First-principles data

In6As5Sb (P-1), Ge_As (site 2 of 3), 1/10 substitution | PBEsol | density of states within about 0.4 eV of the Fermi level 0.490 states/eV per atom
PdYBC, (100)-cut slab, about 9 Å thick, orientation given in the ordered crystal's axes, with platinum in place of the outermost palladium | PBEsol | mean distance to the nearest neighbour 1.883 Å | height between the outermost atoms 7.544 Å | distance from a replaced site to the nearest atom of the rest of the film 2.175 Å
Sc4AsSb3 (Cmmm), Ge_As, 1/4 substitution | PBEsol | substitution energy 1.41 eV
GaAlSi2O6 (P31m) | PBEsol+D3 (remark: doubtful: it includes the strain energy of another functional's geometry) | formation energy -2.51 eV/atom